Simulation summary

compound & symmetry & system & method & remark & result \\
\hline
vacancy-ordered double perovskite SnCs2Cl6 & Fm-3m & -1.2% isotropic strain within the (001) plane & PBEsol & - & electron effective mass m* 0.54 m0 \\
Zr3S4 & Cmmm & +1.5% biaxial strain in the (100) plane & PET-OMat-S (machine-learned potential) & - & atomic volume 20.0 Å³ per atom \\
ZnHf & Pm-3m & - & optB88-vdW & - & B_0 115 GPa \\
La2Au2GeIn & P3m1 & uniaxial [1-100] strain of +2% & PET-OMat-S (machine-learned potential) & - & energy difference ΔE with respect to the unstrained lattice 1.302 meV per atom; longitudinal stress in uniaxial tension (+) or compression (−) 0.862 GPa \\
Al6NiCoRu & P-3m1 & +1% isotropic strain within the (0001) plane & PBEsol & - & ε_⊥ (normal to the (0001) plane) -1.016 % \\
Sn3Ag2Au3Pd4 & P-3m1 & - & PET-OMat-S (machine-learned potential) & - & B_0 106 GPa \\
monoclinic NbAlO4 & - & uniaxial [100] strain of -1.2% & LAK & - & theoretical direct band gap 4.309 eV \\
CaTiAsBr & Pmm2 & on the lattice of CaTiAsI & PBE & doubtful & DOS within ~0.2 eV of E_F 0.325 states/eV per atom; spin polarization near E_F 96.73 % \\